DFT results

Crystal  Space group  System  Functional  Remark  Result
Sr₂Hg₂CTe  P6̄  -  DFT-PBE  -  density of states within about 0.4 eV of the Fermi energy 0.284 states/eV per atom
MgCaAl4O8  F-43m  -  DFT-PBEsol  -  computed lowest direct bandgap 4.689 eV
Zr₂OsCo₃  R3̄m  -  DFT-PBE  -  volume per atom 14.5 Å³/atom
rock-salt KBr  -  -  DFT (LDA)  -  harmonic average of the effective mass of holes over crystal directions 1.070 m_e
MgMn₄S₆  R3̄  biaxially strained by -3.6% in the (0001) plane, cell otherwise fixed  PET-OMat-S (machine-learned potential)  -  ΔE vs. the undeformed cell 9.286 meV/atom; half-trace of the in-plane stress tensor (compression negative) -1.895 GPa
InGaSSe  -  isolated sheet  HSE06@PBE  doubtful  ionization potential 6.56 eV
Pt₂PdTiSi₄  Pm  -  PET-OMat-S (machine-learned potential)  -  volume per atom 15.4 Å³/atom
PbCd₂S₃  Cc  -3.6% uniaxial deformation along [010]  DFT-PBE  -  computed band gap 1.84 eV